According to TPSS, Ga2YB3N6 (P3m1) has a hole eff. mass (directional harmonic avg.) of 0.595 m₀. According to rVV10, trigonal ScGe₂GaTe₅ (P3m1) ((0001) biaxial strain, ε = +2%) has an a-axis lattice constant of 4.260 Å, a lattice parameter c of 17.12 Å, a density of 5.541 g cm⁻³, an average nearest-neighbor distance of 2.895 Å, a minimum distance from Sc to its nearest neighbors of 2.929 Å and a longest Sc bond length in the first coordination shell of 3.006 Å. According to DFT-PBEsol, LaBiAl2O6 (I-42m) has a density of 7.700 g cm⁻³, an average nearest-neighbor distance of 2.016 Å, an a-axis lattice constant of 5.312 Å, a lattice parameter c of 7.611 Å and an average of the 8 shortest interatomic distances from the Bi site of 2.554 Å. At the GFN1-xTB (tight binding) level, monoclinic ordered Ge₀.₂Si₀.₈ (C2/m) (uniaxially strained by +3% along [010]) shows a theoretical smallest valence-to-conduction band gap at the same k-point of 0.686 eV. According to DFT-r2SCAN, forsterite (Mg2SiO4) (Pnma) (+1.6% uniaxial strain along [100]) has a theoretical smallest valence-to-conduction band gap at the same k-point of 5.645 eV. Experimentally, unstrained Mg2SiO4 (forsterite, Pnma) has a band gap of 8.7 eV (300 K, normal-incidence specular reflectance). At the GW (G0W0 from PBE) level, rhombohedral Al₂ScLaO₆ (R32) shows a theoretical smallest valence-to-conduction band gap at the same k-point of 6.037 eV. At the r2SCAN+rVV10 level, tetragonal ordered AgCuSe₀.₅Te₀.₅ (P4mm) shows a heat of formation of -0.1 eV/atom. According to HSE06@PBE, trigonal ordered Ge₀.₂Si₀.₈C (P3m1) has a theoretical smallest valence-to-conduction band gap at the same k-point of 4.093 eV.